DFT results

When Y2Ir4ZnGe3 (space group P-4m2) is calculated with r2SCAN, the mean ε2 over 800–2500 nm (interband only, no Drude term) is 27. We ran r2SCAN+rVV10 on C11H8Br2N4 (space group Cc) and found that its energy offset between the first and second valence bands is 0.00 eV. We ran r2SCAN+rVV10 shifted to the HSE06 gap on Rb2PuSe3 (space group C2/m) and found that its calculated absorption onset relative to the band gap is 0.14 eV, its absorption threshold for vertical transitions at α = 10 μm⁻¹ is 1.52 eV, its α at 589 nm (direct transitions only) is 16 per μm and its theoretical maximum power conversion efficiency of a 0.5 μm thick solar cell from direct absorption is 29.4 %. When ThCu4Al8 (space group I4/mmm) is calculated with r2SCAN, the average Bader charge of Th is 1.28 e, the average Bader charge of Cu is -1.26 e and the average Bader charge of Al is 0.47 e.